DFT results

dissociative ionization of gaseous Fe(CO)2(NO)2 by electron impact to give Fe(CO)(NO)2 + CO⁺ + 2 e⁻ by r2SCAN-D4//ωB97X-D3(BJ) (remark: not checked against measurements) => thermochemical threshold energy at 0 K 15.58 eV
gas-phase ion-pair formation e⁻ + SiH3(OPh) → SiH2(OPh)⁺ + H⁻ + e⁻ by B2GP-PLYP-D3(BJ)//ωB97X-D3(BJ) (remark: not checked against measurements) => thermochemical threshold energy at 0 K 10.30 eV